Calculated properties

| Compound | Case | Theory | Remark | Result |
|---|---|---|---|---|
| 2D heterostructure WSi₂N₄/HfSe₂ | - | r2SCAN+rVV10 | - | adhesion energy 16.76 meV/Å²; separation between the two sheets 3.383 Å; interface dipole -0.118 eV |
| 2D heterostructure BiBrTe/BiOBr | - | r2SCAN+rVV10 | - | adhesion energy 10.84 meV/Å²; separation between the two sheets 3.58 Å; interface dipole 0.04 eV |
| Ta₂N (101̄0) (P3̄1m) grown on Ca₂Ga₂O₅ (010) (Ima2) | - | r2SCAN+rVV10 | this method failed a lab check: work of separation | interface separation energy 2.88 J m⁻² |
| Im-3m Nb(110) on I41/a ZrGeO4(001) | - | r2SCAN+rVV10 | - | minimum interfacial distance 2.06 Å; interface dipole 0.39 eV |
| CoAl (110)/β-gallia-structured Al₂O₃ (100) stack | - | r2SCAN+rVV10 | - | separation between the metal and substrate slabs 2.40 Å |
| LiPb (101̄1) (R3̄m) grown on NbRh₃ (100) (Pm3̄m) | - | r2SCAN+rVV10 | - | interface separation energy 2.86 J m⁻²; minimum interfacial distance 2.69 Å; work function of LiPb minus that of NbRh₃ -0.56 eV |
| Rh (111)/HfSi₂ (101) stack | - | r2SCAN+rVV10 | - | separation between the metal and substrate slabs 1.60 Å |
| crystalline CuRu electrode on HfO₂, interfacial oxygen 4.5 nm⁻² | - | r2SCAN meta-GGA | a learned potential made the glass | work function Φ of the detached electrode 5.877 eV; unrelaxed W_sep 2.025 J m⁻² |
| MoTi electrode on Al₂O₃ | - | r2SCAN meta-GGA | a learned potential made the glass; this method failed a lab check: effective work function on HfO₂ | effective workfunction Φ_eff 3.806 eV |
| Hf₀.₇Sn₀.₃O₁.₇₁N₀.₁₉/4H-SiC stack | - | dielectric-dependent PBE0 | a learned potential made the glass | calculated energy gap of the insulator 4.389 eV |
| MoS₂ (0001) (P6₃/mmc) covered by NdBO₃ (011) (Pnma) | - | r2SCAN+rVV10 with HSE06 band edges | 4f levels left out | valence band offset of NdBO₃ with respect to MoS₂ -0.12 eV; conduction band offset of NdBO₃ with respect to MoS₂ 4.86 eV |
| MoB–CdS (0001) interface | - | r2SCAN meta-GGA | - | interfacial energy 1.57 J m⁻² |
| HfNi2Si2 on ZnTe(110) | - | r2SCAN with HSE06 band edges | this method failed its lab check | electron barrier height 1.18 eV; hole barrier height 0.78 eV |
| crystalline HfTiC₂ electrode on Al₂O₃ | - | r2SCAN meta-GGA | a learned potential made the glass; this method failed its lab check | effective workfunction Φ_eff 4.514 eV |
| BeTe (110) (F4̄3m) covered by In₂O₃ (110) (Ia3̄) | - | r2SCAN+rVV10 with HSE06 band edges | - | valence band offset of In₂O₃ with respect to BeTe -2.95 eV; conduction band offset of In₂O₃ with respect to BeTe -2.73 eV |
| Cr–BeTe (001) interface | - | r2SCAN meta-GGA | - | interfacial energy 2.10 J m⁻² |
| TiOs–6H-SiC (0001) interface | - | r2SCAN with HSE06 band edges | this method failed its lab check | electron barrier height 1.07 eV; hole barrier height 1.84 eV |
| B_Si at the C54-TiSi₂(311)/Si(111) interface | 0.43 x 10^14 cm^-2 | r2SCAN meta-GGA | another sort of site lies lower; a nearly equal site gives another shift; an idealized interface; this method failed its lab check | dopant-induced shift of the electron Schottky barrier 0.04 eV |
| BeS (110) (F4̄3m) covered by NbFeSb (110) (F4̄3m) | - | r2SCAN+rVV10 with HSE06 band edges | - | valence band offset of NbFeSb with respect to BeS 1.83 eV; conduction band offset of NbFeSb with respect to BeS -1.00 eV |
| I4mm Pb2ZrTiO6(110) [perovskite (100)] on Pbca PdSe2(001) | - | r2SCAN+rVV10 | - | interface separation energy 0.63 J m⁻²; minimum interfacial distance 2.84 Å; interface dipole 0.15 eV |
| ZnS (100) (F4̄3m) covered by ZnGeP₂ (100) (I4̄2d), coincidence cell 2 | - | r2SCAN+rVV10 with HSE06 band edges | not checked against measurements | valence band offset of ZnGeP₂ with respect to ZnS 0.80 eV; conduction band offset of ZnGeP₂ with respect to ZnS -0.73 eV |
| Fm-3m PbSe(100) on Ia-3 AgSbF6(100) | - | r2SCAN+rVV10 | - | interface separation energy 0.66 J m⁻²; minimum interfacial distance 2.47 Å; interface dipole -0.70 eV |
| LaPt₅–ZnO (0001̄) interface | - | r2SCAN meta-GGA | - | interfacial energy 0.53 J m⁻² |
| Mg (0001)/WO₃ (010) stack | - | r2SCAN+rVV10 | this method failed its lab check | work of interfacial separation per unit area 2.01 J m⁻²; effective work of adhesion min(W_sep, 2γ_metal) 1.33 J m⁻²; contact angle 0 deg |